According to PBEsol, Ga2Al4AsSb5 (P3m1) has a Voigt–Reuss–Hill shear modulus of 30.95 GPa, a Hill Young's modulus E_H of 78.31 GPa, an elastic modulus C11 of 102.2 GPa, an elastic modulus C12 of 35.15 GPa and an elastic modulus C13 of 29.34 GPa. At the HSE06 level, Zr3MoCN3 (P4/mmm) shows a ΔH_f of -1.2 eV per atom. At the r2SCAN level, LuNiC2 (P4/nmm) shows a ΔH_f of -0.4 eV per atom. At the r2SCAN level, Mg3Al2S6 (R3) shows an elastic Debye temperature θ_D of 368.7 K.